DFT results

r2SCAN+rVV10//rev-vdW-DF2 gives the reaction Mo(PhEt)* → Mo(cyclo[C(CHCH3)CHCHCHCHCH])* + H* on Mo(321) (PhEt: ethylbenzene) (remark: the same calculation in rev-vdW-DF2 missed its lab check; the barrier may be too low, as DFT didn't follow the whole path) an activation energy (Ea) relative to the adsorbed reactant state of 0.43 eV. PBEsol predicts that molybdenum cluster (n = 5) on a bare alpha-phase Al₂O₃(0001) substrate (most stable structure located, not reacted with the substrate) (remark: the same calculation in r2SCAN+rVV10 missed its lab check; the program warned about an electronic state) has an energy gain per atom on clustering of isolated adatoms (positive if clustering is favorable) of 3.02 eV, an E_detach (one atom to an isolated adatom) of 3.85 eV, an energy per metal atom referenced to the bulk phase of the metal of 2.51 eV, a binding energy per atom relative to free atoms (positive = bound) of 4.61 eV and a fragmentation energy, N → 3 + 2 atoms, both fragments adsorbed of 3.47 eV. LDA on PBEsol geometries gives randomly distributed Cu vacancies in copper dialuminide (CuAl₂) in I4/mcm (concentration 36% on the copper sublattice, 11.9 per 100 sites overall) (remark: a cell changed shape, which a film might not allow) a DOS at EF of 0.40 states/(eV atom). LAK on r2SCAN geometries gives an O atom (bonded to 2 Ga and 1 Zn; 2.59 Å from the defect) at an O vacancy holding one H (charge +1; as H on metal; the missing O was bonded to 1 Ga and 2 Zn; nearest metals Ga at 1.7 Å, Zn at 1.8 Å, Zn at 2.4 Å, Zn at 3.3 Å and Zn at 3.4 Å) in amorphous InGaZnO4 of low density (5.53 g/cm³) (remark: such values missed their lab check; a learned potential made the glass) a NQCC C_Q for ¹⁷O of 4.40 MHz. PBEsol predicts that a 3-atom W cluster on α-cristobalite SiO2(101) with 4.9 Cl per nm² (unreacted with the surface) (remark: the same calculation in r2SCAN+rVV10 missed its lab check; rests on an intact structure that is metastable against reacting with the surface) has an energy of the heaped or upright form less the flat-lying form of -0.34 eV. HSE06 gives diffusion of the interstitial H along the Σ5 (310)[001] symmetric tilt grain boundary in diamond-cubic Si (charge -1) (remark: not checked against measurements; no finite-size charge correction) a migration energy along [001] of 0.53 eV, a migration energy along [1-30] of 0.96 eV and a migration barrier along the easiest direction, referenced to bulk of 0.07 eV. r2SCAN with semicore states predicts that a Ga atom (bonded to 5 O at 1.92 to 2.06 Å) in non-crystalline Ga₂O₃ (no defects, quench #2) (remark: such values missed their lab check; a learned potential made the glass; the sign means little, as η is near 1) has a NQCC C_Q for Ga-71 of 13.3 MHz. r2SCAN+rVV10 gives a substrate-free HfO₂ film with a thickness of 8 cation layers, cut parallel to the (011) plane of the polar Pca21 crystal (polar axis along c, bare slab, optimized in-plane lattice constants, areas and face labels from the as-cut cell and its polarization) (remark: not checked against measurements; the film left that phase as it relaxed, and what it became depends on the search) an average bond length of 3-fold coordinated O at the negative polar surface of 2.12 Å and an average Bader charge of O bonded to 3 cations at the negative polar face of -1.31 e. ωB97M-V/SMD//B3LYP-D4 predicts that the aqueous-phase peracetic acid oxidation of the Si-Sn bond in a Si(OH)₃-SnH₃ cluster representing SiGeSn (3 extra explicit H2O, [etchant] = 1 M, multistep oxidation pathway) (remark: this method missed its lab check) has a gas-phase electronic contribution to ΔG‡ at 25 °C of -8.9 kJ/mol, an implicit-solvent correction to the activation free energy at 25 °C of 3.8 kJ/mol, a ΔZPVE term in ΔG‡ (25 °C) of 10.9 kJ/mol, a thermal contribution to the activation enthalpy (excluding zero-point energy) at 25 °C of -1.7 kJ/mol and an entropy term (-TΔS) of the free energy barrier at 25 °C of 58.7 kJ/mol. r2SCAN+rVV10 + harmonic transition-state theory on rescaled r2SCAN geometries and vibrations gives interstitial O diffusion in elemental ruthenium (Ru) in P6₃/mmc (along the [001] axis of most rapid transport, exposed to H₂O and H₂ at 1 bar each, treated as a dilute solid solution with no compound precipitation) (remark: the same calculation in r2SCAN missed its lab check on diffusivities; reaching this path from the most stable site may cost more) a log₁₀ of the permeability Φ (atoms m⁻¹ s⁻¹) at 100 °C of -41.7, a log₁₀ of the permeability Φ (atoms m⁻¹ s⁻¹) at 400 °C of -14.1 and a log₁₀ of the permeability Φ (atoms m⁻¹ s⁻¹) at 800 °C of -1.2. transition-state theory on ωB97M(2)//ωB97M-V with Lindemann falloff gives the gas-phase reaction Ru(acac)3 → Ru(acac)2(CH3) + CH3C(O)CHCO (acac: acetylacetonate) (remark: the same calculation in ωB97M-V missed its lab check on main-group rates; the saddle lies below the separated products; a bond opens before this saddle, over an unknown barrier) a log k upper limit (base 10, k in s⁻¹) at 300 °C and 100 Pa N₂ of -7.7. r2SCAN+rVV10 predicts that the reaction Si-C + HF → Si-F + H-C of one molecule with one Si-C bond in amorphous SiOCN (hydrogen content 11 at.%, cell composition Si₄₀O₄₀N₁₈C₁₀H₁₄) (at one 1.98 Å bond picked for a low transition state, with the attacked Si bonded to 2 O, 1 N and 1 C, and the leaving C to 2 H and 2 Si at angles of 97°, 109° and 140° to the bond, in the product) (remark: the glass is a bond-switching model) has a Si–C distance for the scissile bond (attacked to departing atom) of 3.53 Å, an internuclear distance r between the attacked silicon and the fluorine of the attacking molecule of 1.59 Å, a r(F_mol···H_transferred) of 2.23 Å and a d(C_leaving–H_transferred) of 1.09 Å.